Computed values

UNi (space group P63/mmc) by DFT (r2SCAN) (remark: the magnetic order is undecided) → max. atomic moment 1.85 Bohr magnetons, saturation magnetic polarisation Js 0.23 T, Fermi-level spin polarization magnitude 23 %, ferromagnetic stabilization energy relative to the lowest competing magnetic order -34 meV per magnetic atom
Cs3BO3 (cesium orthoborate) (space group Cc, no. 9), treated as non-magnetic by DFT-PBE → mean atomic volume 26.3 A^3/atom